Computed values

RPBE predicts that the orthorhombic BaCa2As2 (100) surface [#36] (film 9.3 angstroms in thickness) (remark: doubtful: it includes the strain energy of another functional's geometry) has a surface energy of 0.5 J/m2.